First-principles data

Calculations on Au on Al's site in alpha-Al2O3 in R-3c (charge -1, spin 1/2, about C1 symmetry, nucleus: O with 3 Al at 1.82 to 1.96 Å and 1 Au at 2.26 Å, 2.26 Å from the atom with the most spin) with PBEsol on HSE06 geometries yield a ¹⁷O A_iso of -49.1 MHz, an axial component of the ¹⁷O hyperfine tensor, (A∥ − A_iso)/2 of -18.9 MHz, a quadrupolar coupling constant χ of oxygen-17 of 2.05 MHz and a local spin population from Voronoi analysis of 0.115 electrons.

Calculations on Al on Hf's site next to Ta on Hf's site in HfO2 in Pca21 (in its lowest form at each charge) with HSE06 hybrid DFT (remark: the supercell may bias an open shell's anisotropy; not checked against measurements) yield a linear strain dependence of the formation energy under in-plane biaxial tension on (001), defect charge -1, Fermi level pinned at the valence band edge of 65 meV/% and a linear coefficient of E_f(ε) for uniaxial stress in the [100] direction, ε > 0 in tension, charge state -1, ε_F at the VBM of 10 meV/%.

Calculations on the band of the torsion of OH bonded to Hf (one mode per cell) at the reacting site before the step Hf-O-H* + ZnEt2 → Hf-O-ZnEt* + C2H6 (earlier: HfCl4 binds at O-H and loses Cl as HCl, then H2O replaces the grafted group's Cl with OH, releasing HCl (three times)) on hydroxylated α-cristobalite SiO2(101) (single silanols, 4.9 OH/nm²) (slab model with a cell area of 1.6 nm²) with r²SCAN+rVV10 (remark: such values missed their lab check in r2SCAN+rVV10; less sure, as it couples to atoms that were held) yield a harmonic vibrational wavenumber ν̃ of 429 cm-1 and a harmonic frequency ω of the deuterated analog (D for H) of 328 cm-1.

Calculations on the reactant complex of the gas-phase abstraction TaH3Cp2 + Cl → TaH2Cp2 + HCl (calculated as a doublet) with PW6B95-D3(BJ)//ωB97X-D3(BJ) (remark: not checked against measurements; strong spin-orbit coupling is left out) yield a relative enthalpy at 298 K (vs. separated reactants) of -37.8 kJ mol⁻¹.